DFT results

bixbyite indium oxide in Ia3̄, no. 206, silicon–nitrogen defect pair (Si(In)–N(O)), charge +3, spin 1/2, on the In site with 6 O at a mean 2.19 Å, about C1 symmetry, nucleus: In with 5 O at 2.12 to 2.15 Å, 3.0 Å from the atom with the most spin
functional: HSE06
remark: the isotropic part lacks core polarization
principal ¹¹⁵In hyperfine coupling constant of smallest magnitude: -13.0 MHz
intermediate-magnitude principal value of the ¹¹⁵In hyperfine tensor: -15.3 MHz
principal ¹¹⁵In hyperfine coupling constant of largest magnitude: -15.7 MHz